Computed values

crystal  symmetry  functional  remark  result  measured
cubic ScAs (100) with a tetragonal TiAl (110) overlayer  -  r2SCAN+rVV10  -  work of separation W_sep 2.25 J/m2; minimum interfacial distance 2.79 Å; contact potential difference (CPD) -0.124 eV  -
interface of β-Al0.5In0.25Ga1.25O3 with β-AlGa0.5In0.5O3, pseudomorphic on β-AlGa0.5In0.5O3(010)  -  a dielectric-dependent hybrid+SOC  this method failed a lab check: barrier for holes  ΔE_v (first layer relative to the second layer) 0.174 eV  -
bilayer with CdI2 on top of In2Se3-oct  -  r2SCAN+rVV10 with HSE06 band edges  this method failed a lab check: barrier for holes  ΔE_v (bottom layer relative to the top layer) -0.204 eV  -
RaLaFe2O5  P4/mmm  DFT (r2SCAN)  -  calculated minimum direct band gap 0.57 eV  -
cubic RuAl (111) with a hexagonal Ru (0001) overlayer  -  r2SCAN+rVV10  -  work of separation W_sep 4.75 J/m2; minimum interfacial distance 2.39 Å; contact potential difference (CPD) 0.340 eV  -
CuYO3  Pbcm  r2SCAN+U  -  bulk modulus K 145 GPa  -
film of Ir (001) on Ti-terminated PbTiO3 (100)  -  r2SCAN+rVV10  this method failed a lab check: a work of adhesion's change between two substrates  work of separation W_sep 1.84 J/m2; work of adhesion (capped at twice the metal surface energy) 1.84 J/m2; Young's contact angle 119 deg  -
cubic Li2O (111) on hexagonal BN (0001)  -  r2SCAN+rVV10 with HSE06 band edges  -  ΔE_v (film relative to the substrate) 1.55 eV; ΔE_c (film relative to the substrate) 2.70 eV  -
Cmc21 Y3GaO6(110) on R-3m CdCN2(01-12)  -  r2SCAN+rVV10 with HSE06 band edges  -  ΔE_v (film relative to the substrate) -1.31 eV; ΔE_c (film relative to the substrate) 0.523 eV  -
interface of GaAs with AlAs, pseudomorphic on AlAs0.875Sb0.125(001)  -  HSE06+SOC  -  ΔE_c (second layer relative to the first layer) 0.184 eV; ΔE_v (first layer relative to the second layer) 0.602 eV; calculated bandgap of the first layer 1.11 eV; calculated bandgap of the second layer 1.90 eV  the interface of AlAs with GaAs: valence band offset = 0.4 eV (in size, (110) face, GaAs grown on AlAs, approximate, XPS); the interface of GaAs with AlAs: conduction band offset = 0.29 eV (AlAs's edge is the higher, 300 K)
W4VB3  Cmcm  DFT (r2SCAN)  -  work of adhesion W_ad on Cu(001) (r2SCAN) 3.51 J/m2  -
Yb/BeTe (110) interface  -  r2SCAN with HSE06 band edges  this method failed a lab check: a barrier's change between two contacts on one III–V crystal; this method failed a lab check: a barrier's change between two nitrides or other such compounds on Si or Ge  n-type SBH 0.917 eV; p-type SBH 1.49 eV  -